First-principles data

Compound & Space group & System & Method & Calculated band gap [eV] & observed \\
\hline
Ni₂AsI & - & free-standing 2D crystal & DFT-PBEsol & 0.0 & - \\
GeSb₂Se₂Te₂ & - & free-standing 2D crystal, uniaxial strain of +1.5% parallel to the shortest primitive vector & HSE06@PBE & 0.8 & - \\
Lu2O3 & P-3m1 & - & DFT (LDA) & 4.5 & Lu2O3 (cubic, Ia-3): band gap 5.8 eV \\
zinc-blende ZnS & F-43m & -1.2% biaxial strain in the (001) plane & DFT (LDA) & 2.1 & unstrained ZnS (zinc-blende, F-43m): band gap 3.67 eV (298 K, direct, optical absorption) \\
Ag2IBr & P4/nmm & - & HSE06@PBE & 1.8 & - \\
Cu₄MgO₅ & I4̄m2, #119 & - & DFT-PBE & 0.0 & - \\
Cr₂BiYO₆ & R3, #146 & biaxial ε∥ = +2.4%, (0001) plane & WC & 0.8 & - \\
SnSi₃Ge₄ & Pmm2, #25 & - & hybrid DFT (HSE06) & 0.8 & - \\
W₄S₃Se₅ & P3m1, #156 & uniaxial strain ε = +1.5% along [0001] & HSE06@PBE & 1.2 & - \\
Hg2ZnTe3 & Imm2 & +1% uniaxial strain along [010] & DFT (LDA) & 0.0 & - \\
GeSi₂O₆ & C2, #5 & uniaxial strain ε = +2.4% along [100] & DFT (LDA) & 4.4 & - \\
SnTiBa₂O₆ & P4/mmm, #123 & - & hybrid DFT (HSE06) & 4.1 & - \\